First-principles data

When Cd4S2SeTe (Cm) (-3% biaxial strain in the (001) plane, other dimensions held) is calculated with DFT (r2SCAN), the mean distance to the nearest neighbour is 2.555 Å, the shortest distance from Se to its first shell of neighbours is 2.600 Å and the longest distance from Se to its first shell of neighbours is 2.631 Å.
When Ge5Si9 (#160) (+1.5% strain along the [0001] axis, no transverse cell relaxation) is calculated with DFT-PBE, the mean distance to the nearest neighbour is 2.409 Å, the shortest distance from Si to its first shell of neighbours is 2.388 Å and the longest distance from Si to its first shell of neighbours is 2.454 Å.
When ordered Ta0.5Nb0.5C (#12) (+1.6% strain along the [001] axis, no transverse cell relaxation) is calculated with DFT (r2SCAN), the mean distance to the nearest neighbour is 2.238 Å, the shortest distance from Ta to its first shell of neighbours is 2.227 Å and the longest distance from Ta to its first shell of neighbours is 2.256 Å.
We ran DFT-PBE on GaAlN2 (Cm) (+2% biaxial strain in the (001) plane, other dimensions held) and found that its mean distance to the nearest neighbour is 1.946 Å, its shortest distance from Ga to its first shell of neighbours is 1.975 Å and its longest distance from Ga to its first shell of neighbours is 2.017 Å.
When Co2Cu2Al (#44) (-1.5% strain along the [100] axis, no transverse cell relaxation) is calculated with DFT-PBEsol, the mean distance to the nearest neighbour is 2.448 Å, the shortest distance from Co to its first shell of neighbours is 2.409 Å and the longest distance from Co to its first shell of neighbours is 2.720 Å.
We ran DFT-PBEsol on an ultrathin sheet of W2MoS6 (-1% in-plane biaxial strain) and found that its mean distance to the nearest neighbour is 2.389 Å, its height between the outermost atoms is 3.158 Å, its shortest distance from S to its first shell of neighbours is 2.385 Å and its longest distance from S to its first shell of neighbours is 2.395 Å.
When ordered Mg0.5Zn0.5Se (#8) ((100)-plane biaxial strain: +1.6%, cell clamped out of plane) is calculated with DFT (r2SCAN), the mean distance to the nearest neighbour is 2.509 Å, the shortest distance from Zn to its first shell of neighbours is 2.472 Å and the longest distance from Zn to its first shell of neighbours is 2.504 Å.
We ran DFT-PBE on ordered W0.5Mo0.5N (#164) (+3% strain along the [0001] axis, no transverse cell relaxation) and found that its mean distance to the nearest neighbour is 2.208 Å, its shortest distance from N to its first shell of neighbours is 2.204 Å and its longest distance from N to its first shell of neighbours is 2.221 Å.
When ZnSe (#186) (lattice parameters set to ZnS values) is calculated with DFT-PBE, the mean distance to the nearest neighbour is 2.356 Å and the mean distance from the Se site to its 4 nearest neighbours is 2.357 Å.
When an ultrathin sheet of WTaS3Se is calculated with DFT-PBEsol, the mean distance to the nearest neighbour is 2.433 Å, the height between the outermost atoms is 3.266 Å, the lattice constant a is 3.264 Å, the lattice constant b is 5.659 Å and the mean distance from the Ta site to its 6 nearest neighbours is 2.466 Å.
When Ni3Au (#166) ([1-100], [11-20] shear strain component = +1.5%) is calculated with DFT-PBEsol, the mean distance to the nearest neighbour is 2.466 Å, the shortest distance from Ni to its first shell of neighbours is 2.414 Å and the longest distance from Ni to its first shell of neighbours is 2.709 Å.
When an ultrathin sheet of MnGaAlS4 (ΔL/L_0 = +4.5% along the in-plane direction orthogonal to a shortest lattice vector, other dimensions clamped) is calculated with DFT-PBE, the mean distance to the nearest neighbour is 2.332 Å, the height between the outermost atoms is 9.006 Å, the shortest distance from Al to its first shell of neighbours is 2.205 Å and the longest distance from Al to its first shell of neighbours is 2.390 Å.
When HfGeTe4 (#36) ((010)-plane biaxial strain: +1.5%, cell clamped out of plane) is calculated with PBE+D3(BJ), the mean distance to the nearest neighbour is 2.748 Å, the shortest distance from Hf to its first shell of neighbours is 2.820 Å and the longest distance from Hf to its first shell of neighbours is 3.027 Å.
When h-BN (#194) (+1.5% strain along the [1-100] axis, no transverse cell relaxation) is calculated with rVV10, the mean distance to the nearest neighbour is 1.462 Å, the shortest distance from B to its first shell of neighbours is 1.462 Å and the longest distance from B to its first shell of neighbours is 1.473 Å.
When willemite-II Si3N4 (#220) ((111)-plane biaxial strain: +2.4%, cell clamped out of plane) is calculated with DFT-PBEsol, the mean distance to the nearest neighbour is 1.769 Å, the shortest distance from N to its first shell of neighbours is 1.766 Å and the longest distance from N to its first shell of neighbours is 1.783 Å.
We ran DFT-PBEsol on an ultrathin sheet of ordered Hf0.5Ti0.5S3 (+2% in-plane biaxial strain) and found that its mean distance to the nearest neighbour is 2.298 Å, its height between the outermost atoms is 5.666 Å, its shortest distance from Ti to its first shell of neighbours is 2.491 Å and its longest distance from Ti to its first shell of neighbours is 2.668 Å.
We ran DFT-PBEsol on ordered In0.75Ga0.25As0.25Sb0.75 (#8) (+1.5% strain along the [100] axis, no transverse cell relaxation) and found that its mean distance to the nearest neighbour is 2.663 Å, its shortest distance from In to its first shell of neighbours is 2.664 Å and its longest distance from In to its first shell of neighbours is 2.853 Å.
We ran DFT-PBEsol on Ti2PtNiSi2 (#11) ([100], [010] shear strain component = +3.38%) and found that its mean distance to the nearest neighbour is 2.389 Å, its shortest distance from Pt to its first shell of neighbours is 2.415 Å and its longest distance from Pt to its first shell of neighbours is 2.944 Å.
When rock-salt HfN (Fm-3m) is calculated with DFT-PBEsol (remark: doubtful), the mean distance to the nearest neighbour is 2.245 Å.
When ZrMoO6 (Pmm2) (-3% biaxial strain in the (100) plane, other dimensions held) is calculated with DFT-PBEsol, the mean distance to the nearest neighbour is 1.882 Å, the shortest distance from Mo to its first shell of neighbours is 1.738 Å and the longest distance from Mo to its first shell of neighbours is 1.940 Å.
When ordered Mg2Hf0.5Ti0.5O4 (#17) ((001)-plane biaxial strain: +2.4%, cell clamped out of plane) is calculated with DFT (r2SCAN), the mean distance to the nearest neighbour is 2.003 Å, the shortest distance from Hf to its first shell of neighbours is 2.043 Å and the longest distance from Hf to its first shell of neighbours is 2.146 Å.
We ran DFT-PBEsol on WSnS2Te2 (#44) ((100)-plane biaxial strain: +1%, cell clamped out of plane) and found that its mean distance to the nearest neighbour is 2.555 Å, its shortest distance from Sn to its first shell of neighbours is 2.634 Å and its longest distance from Sn to its first shell of neighbours is 3.115 Å.
We ran DFT-PBEsol on PbSiCSn (#25) (lattice parameters set to GeSiCSn values) and found that its mean distance to the nearest neighbour is 2.089 Å and its mean distance from the Pb site to its 2 nearest neighbours is 2.500 Å.
We ran DFT-PBE on Pb2ZrHfO6 (P4mm) (+1% biaxial strain in the (001) plane, other dimensions held) and found that its mean distance to the nearest neighbour is 2.162 Å, its shortest distance from O to its first shell of neighbours is 1.981 Å and its longest distance from O to its first shell of neighbours is 2.252 Å.